Simulation summary

Within vdW-DF3-opt2, NbTiC2 (space group R3m, No. 160) (remark: without LO-TO splitting) is found to have a top optical phonon of 704 cm-1. InCu2BS4 (space group I-4, No. 82) was studied in PET-OMat-S (machine-learned potential), where its mean lattice thermal conductivity at 300 K equals 2.776 W/(m K), its lattice thermal conductivity across the c axis at 300 K equals 2.774 W/(m K), its lattice thermal conductivity along the c axis at 300 K equals 2.780 W/(m K) and its mean lattice thermal conductivity at 300 K with a single isotope of each element equals 2.802 W/(m K).